Simulation summary

* interstitial Ag in amorphous Al₃O₃N, total cell charge 0, mean over cells of the lowest-energy site: PBEsol on r2SCAN geometries (remark: not checked against measurements; a learned potential made the glass) formation energy in the Ag-rich limit (bulk Ag reference) 2.78 eV, solution energy relative to a free Ag atom -0.31 eV
* NbC (Fm-3m), interstitial Zn: r²SCAN (remark: not checked against measurements) Zn defect formation energy (reference: elemental bulk Zn) 6.89 eV
* interstitial Rh in amorphous CaMgSi₂O₆, charge state -1, EF at midgap, averaged over the lowest-energy site of each cell: DD-PBE0 on r2SCAN geometries (remark: not checked against measurements; a learned potential made the glass) solution energy relative to a free Rh atom -0.43 eV
* interstitial Ir in PSG, P/Si = 0.125, charge state -1, EF at midgap, averaged over the lowest-energy site of each cell: DD-PBE0 on r2SCAN geometries (remark: not checked against measurements; the glass is a bond-switching model) solution energy relative to a free Ir atom -0.03 eV
* Ta₅N₆ (P6₃/mcm), Mn(N): optB86b-vdW on r2SCAN geometries (remark: not checked against measurements; a structure wasn't relaxed in its final electronic state; the lone guest isn't fully relaxed) solution energy of Mn relative to bulk Mn and N₂ 3.91 eV
* niobium disilicide (P6₂22), Na(Nb): r²SCAN (remark: not checked against measurements) heat of solution of sodium (references: bulk Na and bulk Nb) 4.26 eV
* molybdenum monocarbide (P-6m2), Znᵢ: r²SCAN (remark: not checked against measurements) Zn defect formation energy (reference: elemental bulk Zn) 6.57 eV
* amorphous phase of GeS₂, one CH4 molecule, lowest-energy site in one cell, centered 3.28 Å from the nearest atom of the pristine glass, shortest contact H–S 2.98 Å: PBE0-D3(BJ) on r2SCAN+rVV10 geometries (remark: not checked against measurements; a learned potential made the glass) ΔE_sol (free gas → dissolved state, negative if exothermic) -0.32 eV
* interstitial Rh in amorphous ZnSnO₃, charge state -1, EF at midgap, averaged over the lowest-energy site of each cell: HSE06 on r2SCAN geometries (remark: not checked against measurements; a learned potential made the glass; charge or spin leaves the guest in some cells; an electronic state is unsure) solution energy relative to a free Rh atom -1.31 eV
* amorphous MgAl2O4, one Kr atom, at one cell's lowest site, centred 2.56 Å from the nearest atom of the undisturbed glass, closest contact Kr to O 2.85 Å: r2SCAN+rVV10 (remark: not checked against measurements; a learned potential made the glass) ΔE_sol (free gas → dissolved state, negative if exothermic) 0.98 eV, zero-point energy correction to the solution energy 0.02 eV
* Ti₂AlN (P6₃/mmc), Ir(Al): RPBE on r2SCAN geometries (remark: not checked against measurements) heat of solution of iridium (references: bulk Ir and bulk Al) -0.25 eV
* RhSi (Pnma), In on Rh's site, rich limits set by the pure elements or spontaneous vacancies, ignoring other compounds: r²SCAN (remark: not checked against measurements) defect formation energy of dissolved In, Rh-rich chemical potentials, bulk In reference 2.99 eV, defect formation energy of dissolved In, Si-rich chemical potentials, bulk In reference 1.29 eV
* Ti₂CN (I4₁/amd), Os(Ti), ordered alloy: optB86b-vdW on r2SCAN geometries (remark: not checked against measurements) heat of solution of osmium (references: bulk Os and bulk Ti) 4.55 eV
* dinickel silicide (Pnma), Coᵢ: r²SCAN (remark: not checked against measurements; it pushes an atom of Ni off its site) Co defect formation energy (reference: elemental bulk Co) 3.53 eV
* platinum dialuminide (Fm-3m), In(Al), chemical potentials bounded by the elemental phases or spontaneous vacancy formation, competing compounds not considered: RPBE on r2SCAN geometries (remark: not checked against measurements) defect formation energy of dissolved In, Pt-rich chemical potentials, bulk In reference -0.32 eV, defect formation energy of dissolved In, Al-rich chemical potentials, bulk In reference 0.99 eV
* amorphous Si₃₆O₇₅H₆ cell representing SiO₂ with one OH per six silicon atoms, one Cl2 molecule, lowest-energy site in one cell, centered 3.23 Å from the nearest atom of the pristine glass, shortest contact Cl–H 2.95 Å: PBE0-D3(BJ) on r2SCAN+rVV10 geometries (remark: not checked against measurements; the glass is a bond-switching model) ΔE_sol (free gas → dissolved state, negative if exothermic) -0.58 eV